- a-In–Ga–Zn–O with cation ratio In:Ga:Zn = 1:3:2, O atom (neighbours Ga at 1.85 Å (which has 4 O), Ga at 1.87 Å (4 O), Zn at 2.14 Å (3 O), Zn at 2.31 Å (4 O); 2.53 Å from the defect) at an O vacancy (charge 0; the missing O was bonded to 1 Ga and 3 Zn; nearest metals Zn at 1.4 Å, Ga at 1.6 Å, Zn at 2.0 Å, Zn at 2.0 Å and Ga at 3.1 Å), 1 eV smearing, energy calibration from the experimental ZnO peak position: r2SCAN with a full core hole (remark: not checked against measurements; a learned potential made the glass) O K-edge σ$_{abs}$ at peak 1 of 2 1.41 Mb, cross section at the 2nd of 2 maxima in the O K-edge NEXAFS 0.44 Mb
- amorphous In2O3, O atom (neighbours In at 2.16 Å (which has 5 O), In at 2.16 Å (5 O), In at 2.23 Å (5 O), In at 2.28 Å (5 O); 2.29 Å from the defect) at an O vacancy (charge +2; the missing O was bonded to 4 In; nearest metals In at 2.2 Å, In at 2.4 Å, In at 2.4 Å, In at 2.7 Å and In at 4.0 Å), 1 eV broadening, energy scale calibrated to ZnO's measured peak: LAK with a full core hole on r2SCAN geometries (remark: not checked against measurements; a learned potential made the glass) O K-edge σ$_{abs}$ at peak 1 of 2 1.18 Mb, cross section at the 2nd of 2 maxima in the O K-edge NEXAFS 0.67 Mb
- a-InGaZnO$_4$ at a low density of 5.53 g/cm³, O atom (neighbours Ga at 1.86 Å (which has 4 O), Ga at 1.88 Å (4 O), In at 2.13 Å (5 O)), sample 4, generated by quenching, no defect introduced, smeared by 1 eV, energy axis anchored to the peak position measured for ZnO: LAK with a full core hole on r2SCAN geometries (remark: not checked against measurements; a learned potential made the glass) peak photoabsorption cross section in the single-peaked O K-edge spectrum 1.28 Mb
- am-Ga$_2$O$_3$, O atom (neighbours Ga at 1.84 Å (which has 5 O), Ga at 1.93 Å (6 O), Ga at 2.12 Å (5 O), Ga at 2.15 Å (5 O)), sample 1, generated by quenching, no defect introduced, smeared by 1 eV, energy axis anchored to the peak position measured for ZnO: r2SCAN with a full core hole (remark: not checked against measurements; a learned potential made the glass) O K-edge σ$_{abs}$ at peak 1 of 4 1.24 Mb, cross section at the 2nd of 4 maxima in the O K-edge NEXAFS 0.89 Mb, maximum cross-section of the 3rd of 4 peaks in the O K-edge absorption spectrum 0.82 Mb, O K-edge absorption cross section at the 4th of 4 peaks 0.61 Mb
- amorphous oxide of In and Zn in the atomic ratio 1:1, O atom (neighbours Zn at 1.93 Å (which has 4 O), In at 2.08 Å (5 O), Zn at 2.12 Å (4 O), In at 2.24 Å (6 O); 2.93 Å from the defect) at an O vacancy (charge +2; the missing O was bonded to 1 In and 3 Zn; nearest metals Zn at 2.3 Å, Zn at 2.3 Å, Zn at 2.5 Å, In at 2.5 Å and Zn at 3.0 Å), 1 eV smearing, energy calibration from the experimental ZnO peak position: r2SCAN with a full core hole (remark: not checked against measurements; a learned potential made the glass) O K-edge σ$_{abs}$ at peak 1 of 3 0.87 Mb, cross section at the 2nd of 3 maxima in the O K-edge NEXAFS 0.66 Mb, maximum cross-section of the 3rd of 3 peaks in the O K-edge absorption spectrum 0.54 Mb
- amorphous In-Ga-Zn oxide (In:Ga:Zn = 3:1:2), O atom (neighbours Zn at 1.89 Å (which has 4 O), Zn at 1.92 Å (4 O), In at 2.04 Å (5 O)), defect-free, quenched sample 1, 1 eV broadening, energy scale calibrated to ZnO's measured peak: LAK with a full core hole on r2SCAN geometries (remark: not checked against measurements; a learned potential made the glass) O K-edge σ$_{abs}$ at peak 1 of 4 0.74 Mb, cross section at the 2nd of 4 maxima in the O K-edge NEXAFS 0.67 Mb, maximum cross-section of the 3rd of 4 peaks in the O K-edge absorption spectrum 0.48 Mb, O K-edge absorption cross section at the 4th of 4 peaks 0.48 Mb
- amorphous In-Ga-Zn oxide (In:Ga:Zn = 1:2:1), O atom (neighbours Ga at 1.86 Å (which has 4 O), In at 2.16 Å (6 O), In at 2.17 Å (6 O)), defect-free, quenched sample 3, 1 eV broadening, energy scale calibrated to ZnO's measured peak: LAK with a full core hole on r2SCAN geometries (remark: not checked against measurements; a learned potential made the glass) O K-edge σ$_{abs}$ at peak 1 of 3 1.00 Mb, cross section at the 2nd of 3 maxima in the O K-edge NEXAFS 0.90 Mb, maximum cross-section of the 3rd of 3 peaks in the O K-edge absorption spectrum 0.35 Mb
- amorphous In-Ga-Zn oxide (In:Ga:Zn = 4:1:1), O atom (neighbours Ga at 1.84 Å (which has 4 O), Zn at 1.87 Å (4 O), In at 2.15 Å (5 O)), defect-free, quenched sample 4, 1 eV broadening, energy scale calibrated to ZnO's measured peak: r2SCAN with a full core hole (remark: not checked against measurements; a learned potential made the glass) O K-edge σ$_{abs}$ at peak 1 of 3 1.07 Mb, cross section at the 2nd of 3 maxima in the O K-edge NEXAFS 0.88 Mb, maximum cross-section of the 3rd of 3 peaks in the O K-edge absorption spectrum 0.47 Mb
- amorphous In-Ga oxide (In:Ga = 1:1), O atom (of a hydroxyl; neighbours Ga at 1.95 Å (which has 5 O), In at 2.09 Å (6 O), In at 2.49 Å (6 O); H at 0.971 Å; 0.97 Å from the defect) at interstitial H (charge +1; as a hydroxyl; nearest metals Ga at 2.5 Å, Ga at 2.6 Å, In at 2.7 Å, In at 3.0 Å and In at 3.0 Å), 1 eV broadening, energy scale calibrated to ZnO's measured peak: r2SCAN with a full core hole (remark: not checked against measurements; a learned potential made the glass) O K-edge σ$_{abs}$ at peak 1 of 3 1.61 Mb, cross section at the 2nd of 3 maxima in the O K-edge NEXAFS 0.74 Mb, maximum cross-section of the 3rd of 3 peaks in the O K-edge absorption spectrum 0.70 Mb
- amorphous In-Ga-Zn oxide (In:Ga:Zn = 3:1:1), O atom (of a hydroxyl; neighbours In at 2.14 Å (which has 6 O), In at 2.34 Å (6 O), In at 2.43 Å (5 O); H at 0.969 Å; 0.97 Å from the defect) at interstitial H (charge +1; as a hydroxyl; nearest metals In at 2.5 Å, In at 2.8 Å, In at 2.9 Å, In at 3.1 Å and In at 3.1 Å), 1 eV broadening, energy scale calibrated to ZnO's measured peak: LAK with a full core hole on r2SCAN geometries (remark: not checked against measurements; a learned potential made the glass) O K-edge σ$_{abs}$ at peak 1 of 3 1.38 Mb, cross section at the 2nd of 3 maxima in the O K-edge NEXAFS 0.75 Mb, maximum cross-section of the 3rd of 3 peaks in the O K-edge absorption spectrum 0.49 Mb
- a-In–Ga–Zn–O with cation ratio In:Ga:Zn = 2:1:2, O atom (neighbours Ga at 1.87 Å (which has 4 O), Zn at 1.94 Å (4 O), Zn at 2.06 Å (4 O), Zn at 2.09 Å (4 O)), defect-free, quenched sample 4, rearranged to a lower-energy structure, broadened by 1 eV, energy axis aligned to the experimental ZnO peak: r2SCAN with a full core hole (remark: not checked against measurements; a learned potential made the glass) O K-edge σ$_{abs}$ at peak 1 of 2 1.29 Mb, cross section at the 2nd of 2 maxima in the O K-edge NEXAFS 0.49 Mb
- a-In–Ga–Zn–O with cation ratio In:Ga:Zn = 10:1:1, O atom (of a hydroxyl; neighbours In at 2.12 Å (which has 6 O), In at 2.27 Å (5 O), In at 2.31 Å (6 O); H at 1.002 Å; 1.0 Å from the defect) at interstitial H (charge +1; as a hydroxyl; nearest metals In at 2.7 Å, In at 2.7 Å, In at 2.8 Å, In at 2.8 Å and In at 2.9 Å), 1 eV smearing, energy calibration from the experimental ZnO peak position: r2SCAN with a full core hole (remark: not checked against measurements; a learned potential made the glass) O K-edge σ$_{abs}$ at peak 1 of 2 0.86 Mb, cross section at the 2nd of 2 maxima in the O K-edge NEXAFS 1.37 Mb
- a-In–Ga–Zn–O with cation ratio In:Ga:Zn = 5:1:3, O atom (neighbours In at 2.12 Å (which has 6 O), In at 2.15 Å (5 O), In at 2.27 Å (6 O), In at 2.29 Å (6 O)), sample 4, generated by quenching, no defect introduced, smeared by 1 eV, energy axis anchored to the peak position measured for ZnO: r2SCAN with half a core hole (remark: not checked against measurements; a learned potential made the glass) O K-edge σ$_{abs}$ at peak 1 of 2 1.29 Mb, cross section at the 2nd of 2 maxima in the O K-edge NEXAFS 0.99 Mb
- amorphous In-Ga-Zn oxide (In:Ga:Zn = 1:1:4), O atom (neighbours Zn at 1.96 Å (which has 4 O), In at 2.07 Å (5 O), In at 2.08 Å (5 O)), defect-free, quenched sample 4, 1 eV broadening, energy scale calibrated to ZnO's measured peak: r2SCAN with half a core hole (remark: not checked against measurements; a learned potential made the glass) O K-edge σ$_{abs}$ at peak 1 of 4 1.11 Mb, cross section at the 2nd of 4 maxima in the O K-edge NEXAFS 0.68 Mb, maximum cross-section of the 3rd of 4 peaks in the O K-edge absorption spectrum 0.48 Mb, O K-edge absorption cross section at the 4th of 4 peaks 0.38 Mb
- a-In–Ga–Zn–O with cation ratio In:Ga:Zn = 2:1:1, O atom (neighbours In at 2.17 Å (which has 6 O), In at 2.18 Å (5 O), In at 2.19 Å (5 O), In at 2.24 Å (6 O)), sample 3, generated by quenching, no defect introduced, smeared by 1 eV, energy axis anchored to the peak position measured for ZnO: LAK with a full core hole on r2SCAN geometries (remark: not checked against measurements; a learned potential made the glass) O K-edge σ$_{abs}$ at peak 1 of 5 0.83 Mb, cross section at the 2nd of 5 maxima in the O K-edge NEXAFS 0.75 Mb, maximum cross-section of the 3rd of 5 peaks in the O K-edge absorption spectrum 0.81 Mb, O K-edge absorption cross section at the 4th of 5 peaks 0.34 Mb, O K-edge absorption cross section at the 5th of 5 peaks 0.33 Mb
- a-In–Ga–Zn–O with cation ratio In:Ga:Zn = 5:1:6, O atom (neighbours Ga at 1.84 Å (which has 4 O), In at 2.21 Å (6 O), In at 2.36 Å (5 O)), sample 3, generated by quenching, no defect introduced, smeared by 1 eV, energy axis anchored to the peak position measured for ZnO: r2SCAN with a full core hole (remark: not checked against measurements; a learned potential made the glass) O K-edge σ$_{abs}$ at peak 1 of 4 1.02 Mb, cross section at the 2nd of 4 maxima in the O K-edge NEXAFS 0.78 Mb, maximum cross-section of the 3rd of 4 peaks in the O K-edge absorption spectrum 0.78 Mb, O K-edge absorption cross section at the 4th of 4 peaks 0.60 Mb